compound	space group	case	method	result
trigonal NbSe$_{5}$Te$_{3}$W$_{3}$	P3m1	-	rVV10	N(E) within ~0.4 eV of E$_{F}$ 0.274 states/eV per atom
Ba2MgAl2As4	C2/m	neutral O interstitial, 36-atom cell	hybrid DFT (HSE06)	calculated largest energy gap near the Fermi level 1.116 eV; calculated electronic gap between occupied and empty levels 1.116 eV
MoW2O8	Amm2	-	hybrid DFT (HSE06)	N(E) within ~0.4 eV of E$_{F}$ 0.148 states/eV per atom
cubic Mo$_{3}$Nb (110)	Fm$\bar{3}$m	6.7-Å-thick slab	hybrid DFT (HSE06)	N(E) within ~0.2 eV of E$_{F}$ 0.902 states/eV per atom